{"compound": "cubic ordered Hf0.5Zr0.5Co2", "space_group": "F-43m, No. 216", "method": "r²SCAN", "formation enthalpy [eV atom⁻¹]": -0.2}